First-principles data

Compound  Space group  System  Functional  Remark  Result
MnRh$_{2}$ZnSb  P4/nmm, no. 129  (001) surface  RPBE  -  adsorption energy of O by RPBE 0.95 eV; adsorption energy of CO by RPBE -0.68 eV; adsorption energy of O less that of CO by RPBE 1.64 eV
Y$_{2}$CdGa$_{3}$Ge  P2$_{1}$/m, no. 11  (001) surface  RPBE  -  adsorption energy of O by RPBE -0.75 eV
Fe$_{5}$AlB$_{4}$  Pmmm, no. 47  (010) surface  RPBE  -  adsorption energy of O by RPBE -1.27 eV
ullmannite-type PdSbS  P2$_{1}$3, no. 198  (110) surface  RPBE  -  adsorption energy of O by RPBE 1.28 eV; adsorption energy of CO by RPBE -0.70 eV; adsorption energy of O less that of CO by RPBE 1.98 eV
MnCo$_{5}$Pt$_{4}$  C2/m, no. 12  (510) surface, slab: large  RPBE  -  adsorption energy of O by RPBE 0.03 eV
Ta$_{2}$Ru$_{4}$SnGe  I4$_{1}$/amd, no. 141  (102) surface  RPBE  -  adsorption energy of O by RPBE -0.96 eV; adsorption energy of C by RPBE 2.38 eV; adsorption energy of C less that of O by RPBE 3.34 eV
TiAu$_{12}$  Im-3, no. 204  (110) surface  RPBE  -  adsorption energy of O by RPBE 2.78 eV; adsorption energy of CO by RPBE -0.67 eV; adsorption energy of O less that of CO by RPBE 3.45 eV
SrLaPt$_{6}$P$_{2}$  P4mm, no. 99  (201) surface  RPBE  -  adsorption energy of O by RPBE 0.10 eV; adsorption energy of CO by RPBE -1.09 eV; adsorption energy of O less that of CO by RPBE 1.19 eV
ScRhZrRuTe$_{2}$  R3m, no. 160  (11-20) surface  RPBE  -  adsorption energy of O by RPBE -0.87 eV; adsorption energy of OH by RPBE -1.07 eV; adsorption energy of O less that of OH by RPBE 0.20 eV
zincochromite (ZnCr$_{2}$O$_{4}$)  -  (100) surface  RPBE  -  adsorption energy of O by RPBE 0.52 eV; adsorption energy of CO by RPBE -0.49 eV; adsorption energy of O less that of CO by RPBE 1.01 eV
Pt$_{3}$Tl  P6$_{3}$/mmc, no. 194  (0001) surface  RPBE  -  adsorption energy of O by RPBE 1.19 eV; adsorption energy of OH by RPBE 1.12 eV; adsorption energy of O less that of OH by RPBE 0.07 eV
Ba2Ti3TaAs4O2  Cmmm  (001) surface  RPBE  -  adsorption energy of O by RPBE 0.18 eV
Rb$_{2}$Ir$_{3}$O$_{8}$  R-3m, no. 166  (0001) surface, slab: large  RPBE  -  adsorption energy of O by RPBE 2.87 eV
Ni$_{6}$GeSi  P4/mmm, no. 123  (112) surface  RPBE  -  adsorption energy of O by RPBE 0.14 eV; adsorption energy of CO by RPBE -1.80 eV; adsorption energy of O less that of CO by RPBE 1.94 eV
Ca$_{2}$Pd$_{6}$Si  R-3m, no. 166  -  RPBE  +0.85 eV on another face  adsorption energy of O by RPBE 0.56 eV
TiV$_{5}$W$_{3}$Ag  Pmma, no. 51  (001) surface  RPBE  -  adsorption energy of O by RPBE 0.37 eV